r2SCAN gives complex of one indium vacancy and 3 hydrogen atoms near the a-Al₂O₃/a-In₃GaZn₂O₈ interface (2.3 Å into the a-In₃GaZn₂O₈ from interface 1) (remark: one site in one model; not checked against measurements) a binding energy (positive if bound) relative to 3 separate atoms of interstitial H 5.3 Å into the amorphous In₃GaZn₂O₈, Fermi level at mid-gap of amorphous In₃GaZn₂O₈ of 0.48 eV.